r2SCAN+U with independent particles and r2SCAN+U's gap, at long wavelengths run on Nb2V4O9 (space group P-3c1) finished: long-wavelength birefringence in the independent-particle approximation = 0.369, zero-frequency IPA refractive index n(0) = 3.43
r2SCAN with independent particles and HSE06's gap, at long wavelengths run on W7Te6S8 (space group No. 174) finished: long-wavelength birefringence in the independent-particle approximation = 0.689, zero-frequency IPA refractive index n(0) = 3.57
r2SCAN+U with independent particles and r2SCAN+U's gap, at long wavelengths run on V2WO6 (space group P42/mnm) finished: long-wavelength birefringence in the independent-particle approximation = 0.092, zero-frequency IPA refractive index n(0) = 2.79
r2SCAN with independent particles and HSE06's gap, at long wavelengths run on Tl4CdNb2O8 (space group No. 12) finished: long-wavelength birefringence in the independent-particle approximation = 0.023, zero-frequency IPA refractive index n(0) = 2.09
r2SCAN+rVV10 with independent particles and HSE06's gap, at long wavelengths run on Rb2Cu2SeS (space group No. 187) finished: long-wavelength birefringence in the independent-particle approximation = 0.437, zero-frequency IPA refractive index n(0) = 2.34
r2SCAN with independent particles and HSE06's gap, at long wavelengths run on KInBr2 (space group No. 63) finished: long-wavelength birefringence in the independent-particle approximation = 0.199, zero-frequency IPA refractive index n(0) = 2.18
r2SCAN with independent particles and HSE06's gap, at long wavelengths run on YZr3Rh3PtSb4 (space group No. 160) finished: long-wavelength birefringence in the independent-particle approximation = 0.015, zero-frequency IPA refractive index n(0) = 3.83
an independent-particle absorption spectrum (r2SCAN, shifted to HSE06's gap) run on LaSb3Te7Se2 (space group No. 20) finished: long-wavelength birefringence in the independent-particle approximation = 0.393, spread of the absorption onset energy E_onset between polarisations = 0.03 eV, zero-frequency IPA refractive index n(0) = 4.10, IPA optical dielectric constant = 16.79, maximum theoretical power conversion efficiency (PCE) of a solar absorber layer 50 nm thick = 27.1 %, computed blueshift of the optical absorption onset from the electronic band gap = 0.12 eV
r2SCAN with independent particles and HSE06's gap, at long wavelengths run on Cu2CdSiTe2Se2 (space group Fmm2) finished: long-wavelength birefringence in the independent-particle approximation = 0.123, zero-frequency IPA refractive index n(0) = 2.96
r2SCAN+U with independent particles and r2SCAN+U's gap, at long wavelengths run on FeGaRh2O6 (space group No. 146) finished: long-wavelength birefringence in the independent-particle approximation = 0.045, zero-frequency IPA refractive index n(0) = 2.87
r2SCAN with independent particles and HSE06's gap, at long wavelengths run on GaN3 (space group No. 15) finished: long-wavelength birefringence in the independent-particle approximation = 0.755, zero-frequency IPA refractive index n(0) = 2.28
r2SCAN with independent particles and HSE06's gap, at long wavelengths run on Cs3Ti2O2Br7 (space group No. 63) finished: long-wavelength birefringence in the independent-particle approximation = 0.087, zero-frequency IPA refractive index n(0) = 1.84